ordered SnS0.2Te0.8 (I4/mmm, tetragonal), at a pressure of 1.5 GPa | DFT (PBE) | lattice constant a: 4.420 Å | lattice constant c: 31.11 Å | density: 6.210 g/cm³ | mean distance to the nearest neighbour: 3.040 Å | mean distance from the Sn site to its 6 nearest neighbours: 3.124 Å
LiCuB2C2 (P-3m1, trigonal) | SevenNet-l3i5 (machine-learned potential) | volume: 8 Å³ per atom
Cr3MnSe4 (P2/m), +1.2% uniaxial strain along [100] | DFT (r2SCAN) | computed band gap: 0.0 eV
GaAlNP (Pmm2, orthorhombic), biaxial ε∥ = +1%, (010) plane | DFT (PBE) | volume: 16 Å³ per atom
Ir2NiRuAl4 (Cmmm, orthorhombic) | DFT (PBEsol) | density: 10.47 g/cm³ | mean distance to the nearest neighbour: 2.541 Å | lattice constant a: 5.890 Å | lattice constant b: 11.80 Å | lattice constant c: 2.977 Å | mean distance from the Ru site to its 8 nearest neighbours: 2.534 Å
Ga2TeSe (Cm) | PBE+D3(BJ) | lattice constant a: 10.49 Å | lattice constant b: 3.983 Å | density: 5.406 g/cm³ | mean distance to the nearest neighbour: 2.533 Å | β of the conventional cell: 105.9 ° | shortest distance from Te to its first shell of neighbours: 2.675 Å
ZnTlGaO4 (R3m), on the lattice of ZnTlAlO4 | DFT (PBE) | elastic constant C33: 250.5 GPa | elastic constant C44: 45.39 GPa | Poisson's ratio (Hill average): 0.378 | longitudinal speed of sound in a polycrystal: 5.442 km/s | transverse speed of sound in a polycrystal: 2.412 km/s | elastic Debye temperature: 352.0 K
RuPt (P4/mmm, tetragonal) | DFT (LDA) | volume: 14 Å³ per atom